Calculated properties

[PET-OMat-S (machine-learned potential)] AlNiLa (P2₁/c), Cd(Al), 1-in-8 replacement: ΔE_sub = 0.76 eV
[TM] Al₅InP₄Sb₂ (P1), Si(P) (site 2 of 4), 1-in-12 replacement (remark: doubtful: it includes the strain energy of another functional's geometry): ΔE_sub = 1.54 eV
[DFT (r2SCAN)] Mg2C3 (C2/m), B substituting for C (5-fold site), 1 in 36: ΔE_sub = 1.47 eV
[MACE-MPA-0 (machine-learned potential)] NiRuSc₂ (Fm3̄m), Lu(Sc), 1-in-16 replacement: ΔE_sub = 0.23 eV
[hybrid DFT (HSE06)] Mo₂VTiN₄ (P6̄m2), C(N) (next to 3 Mo and 3 V), 1-in-16 replacement (remark: doubtful: it includes the strain energy of another functional's geometry): ΔE_sub = 1.31 eV
[SOGGA] Zn₂Mg₂BaGe₂ (R3̄m), Si(Ge), 1-in-8 replacement (remark: doubtful: it includes the strain energy of another functional's geometry): ΔE_sub = 0.31 eV
[hybrid DFT (HSE06)] La₈P₃NS₃ (R3̄m), Cl(S), 1-in-6 replacement: ΔE_sub = 0.80 eV
[r2SCAN+SOC] Bi₃Ag₂Au₃ (P6₃/mcm), Zn(Ag), 1-in-8 replacement (remark: doubtful: it includes the strain energy of another functional's geometry): ΔE_sub = 0.06 eV
[DFT-PBEsol] GaScY₆N₈ (R3̄m), Si(N) (site 2 of 4), 1-in-24 replacement: ΔE_sub = 6.05 eV
[r2SCAN+D3(BJ)] PtTeSe4 (C2/m), As substituting for Se (2-fold site), 1 in 24 (remark: doubtful: it includes the strain energy of another functional's geometry): ΔE_sub = 0.10 eV
[PET-OMat-S (machine-learned potential)] W₂Ta (I4/mmm), substitutional vanadium impurity at the W site, 1-in-18 replacement: ΔE_sub = 0.17 eV
[PET-OMat-S (machine-learned potential)] BaMgAu2Ga (I-4m2), Cd substituting for Au, 1 in 10: ΔE_sub = 0.99 eV
[SevenNet-l3i5 (machine-learned potential)] GeGa₄Se₇ (Pc), As(Se) (site 2 of 7), 1-in-28 replacement: ΔE_sub = 0.89 eV
[TM] TaVO₄ (I4̄m2), Cd(V), 1-in-5 replacement (remark: doubtful: it includes the strain energy of another functional's geometry): ΔE_sub = 2.71 eV
[hybrid DFT (HSE06)] HfZrTaSi6 (P2), Pb substituting for Ta, 1 in 4 (remark: doubtful: it includes the strain energy of another functional's geometry): ΔE_sub = 5.06 eV
[r2SCAN+D3(BJ)] GaSc₃CN (P3̄m1), Ge(Ga), 1-in-6 replacement: ΔE_sub = -0.56 eV
[hybrid DFT (HSE06)] Nb3WAl2C2 (P3m1), Si substituting for C (next to 6 Nb), 1 in 8: ΔE_sub = 3.70 eV
[hybrid DFT (HSE06)] Ga5Al2P4Sb3 (Cm), S substituting for Sb (site 2 of 3), 1 in 9 (remark: doubtful: it includes the strain energy of another functional's geometry): ΔE_sub = -0.25 eV
[DFT (r2SCAN)] In₂AgMnTe₄ (I4̄2m), Re(Mn), 1-in-4 replacement: ΔE_sub = 3.39 eV
[DFT (r2SCAN)] D03 Fe3Ga (Fm-3m), Pb substituting for Ga, 1 in 8: ΔE_sub = 2.28 eV
[DFT (r2SCAN)] AgTaF6 (P42/mcm), Cl substituting for F (site 1 of 2), 1 in 24: ΔE_sub = 2.22 eV
[r2SCAN+D3(BJ)] TiSe₃ (P2₁/m), Te(Se) (site 3 of 3), 1-in-24 replacement: ΔE_sub = 0.78 eV
[PET-OMat-S+D3(BJ) (machine-learned potential)] TaCl₄ (C2/m), Nb(Ta), 1-in-12 replacement: ΔE_sub = 0.28 eV
[SCAN+rVV10] In₃AgAs₂Te₂ (P4̄m2), Tl(In) (next to 2 As and 2 Te), 1-in-12 replacement (remark: doubtful: it includes the strain energy of another functional's geometry): ΔE_sub = 0.81 eV